DFT results

With r²SCAN+D3, we obtain for orthorhombic barium magnesium tetrafluoride [Cmc21] (remark: of the electrons alone, at long wavelengths) an index of refraction (n) of 1.50 and an optical anisotropy Δn of 0.0271. Experiment gives it a refractive index of 1.473 (at 530 nm, greatest principal value).
With HSE06, we obtain for aluminium nitride (at the r2SCAN geometry) (remark: on the structure from r²SCAN, of the electrons alone, at long wavelengths) an index of refraction (n) of 2.04 and an optical anisotropy Δn of 0.0436. Measurements on AlN (P63mc) find a refractive index of 2.15 (infrared).
Calculations on stibnite Sb2S3 [Pnma] with r²SCAN0 (remark: of the electrons alone, at long wavelengths) yield an index of refraction (n) of 2.88 and an optical anisotropy Δn of 0.893. Measurements on it find a refractive index of 3.308 (at 1550 nm, crystalline state, ellipsometry) and a size of the birefringence of 0.37 (stibnite, single crystal, at 431 nm, difference of two measured principal indices).
With RPBE, we obtain for orthorhombic CuPbAsS3 [Pmn21] (remark: of the electrons alone, at long wavelengths) an index of refraction (n) of 2.86 and an optical anisotropy Δn of 0.118.
Calculations on scheelite-type strontium tungsten oxide (at the r2SCAN+rVV10 geometry) with r2SCAN (remark: of the electrons alone, at long wavelengths) yield an index of refraction (n) of 1.84 and an optical anisotropy Δn of 0.0103. Experimentally, it has a refractive index of 1.8618 (at 589 nm, in the basal plane).
Calculations on zinc-blende BP [F-43m] with PBE (remark: of the electrons alone, at long wavelengths) yield an index of refraction (n) of 3.03 and an optical anisotropy Δn of 0.000. Experimentally, it has a refractive index of 3.34 (at 458 nm, 298 K, Brewster angle).
Calculations on ordered scheelite-type bismuth iron molybdate with revPBE+D3 (remark: D3 may have made this false; of the electrons alone, at long wavelengths) yield an index of refraction (n) of 2.50 and an optical anisotropy Δn of 0.174.
With HSE06+D3, we obtain for mullite-type Mn2BiO5 (remark: of the electrons alone, at long wavelengths) an index of refraction (n) of 2.49 and an optical anisotropy Δn of 0.260.
Calculations on Ba3MgNb2O9 [P-3m1] with RPBE (remark: of the electrons alone, at long wavelengths) yield an index of refraction (n) of 2.18 and an optical anisotropy Δn of 0.0457.
With HSE06, we obtain for perovskite YFO (at the r2SCAN+rVV10 geometry) (remark: on the structure from r²SCAN+rVV10, of the electrons alone, at long wavelengths) an index of refraction (n) of 2.23 and an optical anisotropy Δn of 0.0497. When YFeO3 (Pnma) is measured, the size of the birefringence is 0.034 (single crystal, n_a - n_b, light along c, wavelengths 1100-1800 nm; later compensator data somewhat smaller, polarization rotation spectrum).
With PBE0, we obtain for monoclinic magnesium gallium sulfide [C2/c] (remark: of the electrons alone, at long wavelengths) an index of refraction (n) of 2.22 and an optical anisotropy Δn of 0.0836.
With PBE+D3, we obtain for monoclinic double perovskite strontium yttrium niobate (remark: of the electrons alone, at long wavelengths) an index of refraction (n) of 2.14 and an optical anisotropy Δn of 0.0124.
With HSE06, we obtain for BiCu3O8Se2Cl francisite (at the r2SCAN-D3 optimized geometry) (remark: on the structure from r²SCAN+D3, of the electrons alone, at long wavelengths) an index of refraction (n) of 1.99 and an optical anisotropy Δn of 0.0907.
Calculations on scheelite calcium wolframate with r2SCAN (remark: of the electrons alone, at long wavelengths) yield an index of refraction (n) of 1.90 and an optical anisotropy Δn of 0.0111. In experiments on CaWO4 (I41/a), the refractive index is 1.92 (tetragonal, anisotropic) and the size of the birefringence is 0.016 (scheelite, at 589 nm, natural).
Calculations on Y-211 (Y-211) with BLYP (remark: of the electrons alone, at long wavelengths) yield an index of refraction (n) of 2.46 and an optical anisotropy Δn of 0.483.
With HSE06, we obtain for cubic zinc chromite [Fd-3m] (DFT+U geometry obtained with the r2SCAN functional) (remark: on the structure from r²SCAN+U, of the electrons alone, at long wavelengths) an index of refraction (n) of 2.09 and an optical anisotropy Δn of 0.000.
With r²SCAN0, we obtain for alpha-dibismuth trimolybdenum dodecaoxide (remark: of the electrons alone, at long wavelengths) an index of refraction (n) of 2.09 and an optical anisotropy Δn of 0.121.
Calculations on rock-salt strontium monoselenide (at the r2SCAN+rVV10 geometry) with r2SCAN (remark: of the electrons alone, at long wavelengths) yield an index of refraction (n) of 2.17 and an optical anisotropy Δn of 0.000. In experiments on it, the refractive index is 2.22 (at 589 nm).
With r²SCANh, we obtain for orthorhombic strontium gallium sulfide [Fddd] (remark: of the electrons alone, at long wavelengths) an index of refraction (n) of 2.16 and an optical anisotropy Δn of 0.205.
With LDA, we obtain for monoclinic strontium yttrium tantalate [P21/c] (remark: of the electrons alone, at long wavelengths) an index of refraction (n) of 2.11 and an optical anisotropy Δn of 0.0132.
With revPBE+D3, we obtain for orthorhombic caesium lead bromide [Pnma] (remark: of the electrons alone, at long wavelengths) an index of refraction (n) of 2.06 and an optical anisotropy Δn of 0.0335.
Calculations on rhombohedral neodymium aluminum oxide (crystal structure from r2SCAN with D4 dispersion) with r2SCAN (remark: of the electrons alone, at long wavelengths) yield an index of refraction (n) of 2.06 and an optical anisotropy Δn of 0.0276.
With PBEsol, we obtain for wurtzite cadmium(II) selenide (remark: of the electrons alone, at long wavelengths) an index of refraction (n) of 2.81 and an optical anisotropy Δn of 0.00942. Measurements on it find a refractive index of 2.45 and a size of the birefringence of 0.0195 (single crystal, at 2600 nm).
With BLYP, we obtain for sillenite Bi12GeO20 (remark: of the electrons alone, at long wavelengths) an index of refraction (n) of 2.42 and an optical anisotropy Δn of 0.000. In experiments on it, the refractive index is 2.54 (single crystal, at 660 nm).
Calculations on bromargyrite (silver monobromide) (at the r2SCAN geometry) with r²SCAN with independent particles and G0W0's gap, at 589 nm yield an index of refraction (n) of 2.28 and an optical anisotropy Δn of 0.000. Experiment gives AgBr (Fm-3m) a refractive index of 2.2 (mid-IR optics).
With revPBE, we obtain for orthorhombic lithium copper vanadate [Imma] (remark: it relaxed far from the starting structure; of the electrons alone, at long wavelengths) an index of refraction (n) of 2.32 and an optical anisotropy Δn of 0.563.
With PBEsol, we obtain for orthorhombic strontium diazide [Fddd] (remark: of the electrons alone, at long wavelengths) an index of refraction (n) of 1.74 and an optical anisotropy Δn of 0.402.
With RPBE, we obtain for magnesium aluminium oxide spinel [Fd-3m] (remark: of the electrons alone, at long wavelengths) an index of refraction (n) of 1.76 and an optical anisotropy Δn of 0.000. As measured, MgAl2O4 (Fd-3m) has a refractive index of 1.72 (spinel, visible light).
Calculations on zinc-blende CuCl [F-43m] with PBE+D3 (remark: of the electrons alone, at long wavelengths) yield an index of refraction (n) of 2.28 and an optical anisotropy Δn of 0.000. In the lab, it shows a refractive index of 1.996 (single crystal, at 535 nm, 298 K).
Calculations on cubic cadmium difluoride with PBE0 (remark: of the electrons alone, at long wavelengths) yield an index of refraction (n) of 1.58 and an optical anisotropy Δn of 0.000. Measurements on CdF2 (Fm-3m) find a refractive index of 1.56 (C1 (fluorite), at 589 nm).
Calculations on double perovskite barium magnesium tungstate [Fm-3m] with PBE (remark: of the electrons alone, at long wavelengths) yield an index of refraction (n) of 2.13 and an optical anisotropy Δn of 0.000.
Calculations on beta-lithium metagallate with PBEsol (remark: of the electrons alone, at long wavelengths) yield an index of refraction (n) of 1.83 and an optical anisotropy Δn of 0.0358. As measured, LiGaO2 (Pna21) has a refractive index of 1.7351 (single crystal, at 580 nm, least principal value).